Calculated properties

Within r2SCAN+rVV10, an individual molybdenum atom adsorbed on Cu(100) with 1/4 ML of molybdenum embedded in the first atomic layer (remark: this method missed its lab check on metal adatoms; the added element's arrangement is assumed) is found to have an adsorption energy from the free atom (negative if bound) of -4.228 eV.